r²SCAN on r²SCAN+rVV10 geometries gives Se-site-doped 2H-MoSe2 (P63/mmc) with an atomic ratio P/(Se + P) of 1% (3.2×10²⁰ cm⁻³) (bulk layered host at its undoped r2SCAN+rVV10 lattice constants, regularly spaced neutral dopants, without spin-orbit effects) (remark: not checked against measurements) a Fermi level below the valence band edge (undoped host with as many holes in jellium) of 0.179 eV.
TASK on r²SCAN geometries gives BP (F-43m) with 3.12% of the P atoms replaced by C (1.3×10²¹ cm⁻³) (periodically doped with neutral impurities, r2SCAN cell parameters from before doping, excluding SOC) (remark: not checked against measurements) a Fermi level below the valence band edge (undoped host with as many holes in rigid bands) of 0.405 eV and a density of states at the Fermi level (undoped host with as many holes in rigid bands) of 5.2e+21 per eV per cm³.
LAK on r²SCAN geometries predicts that bulk SiGe (F-43m) in which 1.56% of the silicon sites are occupied by thallium (impurity density 3.7×10²⁰ cm⁻³) (ordered alloy phase, periodic dopants in the neutral charge state, undoped r2SCAN lattice vectors, spin-orbit effects omitted) (remark: not checked against measurements) has a Fermi level below the valence band edge (undoped host with as many holes in jellium) of 0.187 eV.
LAK on r²SCAN geometries gives bulk GaP (F-43m) in which 3.12% of the gallium sites are occupied by cadmium (impurity density 7.7×10²⁰ cm⁻³) (periodically doped with neutral impurities, r2SCAN cell parameters from before doping, excluding SOC) (remark: not checked against measurements) a Fermi level below the valence band edge (undoped host with as many holes in rigid bands) of 0.208 eV and a density of states at the Fermi level (undoped host with as many holes in rigid bands) of 5.7e+21 per eV per cm³.
r²SCAN on r²SCAN+rVV10 geometries gives Se-site-doped 2H-MoSe2 (P63/mmc) with an atomic ratio Sb/(Se + Sb) of 2.08% (6.7×10²⁰ cm⁻³) (bulk layered host at its undoped r2SCAN+rVV10 lattice constants, regularly spaced neutral dopants, without spin-orbit effects) (remark: not checked against measurements; the sampled k-points may miss some valleys) a Fermi level below the valence band edge of 0.228 eV and a Fermi level below the conduction band edge of 1.181 eV.
TASK on r²SCAN geometries gives Ge:V (Fd-3m, [V] = 6.8×10²⁰ cm⁻³, 1.56% of Ge sites) (periodic charge-neutral doping, pristine r2SCAN lattice constants, SOC not included, using the L-valley conduction band edge) (remark: not checked against measurements) a Fermi level below the valence band edge of 0.249 eV and a Fermi level below the conduction band edge of 1.218 eV.
TASK on r²SCAN geometries predicts that bulk AlSb (F-43m) in which 1.56% of the aluminum sites are occupied by zinc (impurity density 2.7×10²⁰ cm⁻³) (periodically arranged neutral impurities, cell dimensions from r2SCAN+rVV10 for the undoped crystal, no spin-orbit interaction) (remark: not checked against measurements) has a Fermi level below the valence band edge (undoped host with as many holes in jellium) of 0.115 eV.
LAK on r²SCAN geometries predicts that V-doped SiGe (F-43m, 6.25% of Ge sites substituted, 1.5×10²¹ cm⁻³) (ordered alloy phase, periodic dopants in the neutral charge state, undoped r2SCAN lattice vectors, spin-orbit effects omitted) (remark: not checked against measurements) has a Fermi level below the valence band edge (undoped host with as many holes in rigid bands) of 0.442 eV and a density of states at the Fermi level (undoped host with as many holes in rigid bands) of 5.6e+21 per eV per cm³.
HSE06 on r²SCAN geometries predicts that bulk CdTe (F-43m) in which 3.12% of the cadmium sites are occupied by lithium (impurity density 4.5×10²⁰ cm⁻³) (periodically arranged neutral impurities, cell dimensions from r2SCAN+rVV10 for the undoped crystal, no spin-orbit interaction) (remark: not checked against measurements) has a Fermi level below the valence band edge (undoped host with as many holes in rigid bands) of 0.131 eV and a density of states at the Fermi level (undoped host with as many holes in rigid bands) of 5.2e+21 per eV per cm³.
TASK on r²SCAN geometries predicts that InAlP2 (P-4m2) with Mg on 3.12% of the Al sites (3.4×10²⁰ cm⁻³) (ordered alloy, periodic array of neutral dopants, at the undoped r2SCAN lattice, no spin-orbit coupling) (remark: not checked against measurements) has a Fermi level below the valence band edge (undoped host with as many holes in jellium) of 0.155 eV.
TASK on r²SCAN geometries predicts that Be-doped Si (Fd-3m, 3.12 at.% substitutional Be, 1.5×10²¹ cm⁻³) (periodically doped with neutral impurities, r2SCAN cell parameters from before doping, excluding SOC) (remark: not checked against measurements) has a Fermi level below the valence band edge (undoped host with as many holes in jellium) of 0.669 eV.
HSE06 on r²SCAN geometries predicts that P-4m2 GaAlAs2 doped with 1.4×10²¹ cm⁻³ Zn (12.5% of the Ga sites) (ordered alloy phase, periodic dopants in the neutral charge state, undoped r2SCAN lattice vectors, spin-orbit effects omitted) (remark: not checked against measurements) has a Fermi level below the valence band edge (undoped host with as many holes in jellium) of 0.297 eV.